First-principles data

compound	symmetry	case	method	calculated band gap [eV]	experimental value
InAgAu2Co	P3m1	-	TM	0.00	-
AgCu2Ga	P4/mmm	on the lattice of RhCu2Ga	HSE06	0.00	-
AlGa2InAs4	P-42m	-	GLLB-SC	1.06	-
AgNaF2	P63/mmc	-	HSE06	3.41	-
Cd7S4Se3	R3m	-	B3LYP	1.84	-
MgZnO2	R3m	-1% biaxial strain in the (0001) plane	HSE06	3.20	Mg0.5Zn0.5O (alloy): band gap = 4.5 eV (film, metastable solid solution)
SiCl3	R-3	pressurized to 4 GPa	r2SCAN+D3(BJ)	5.17	-
pyrite-type SiO2	-	-	WC	4.50	SiO2 (quartz, P3121): band gap = 9.0 eV (approximate)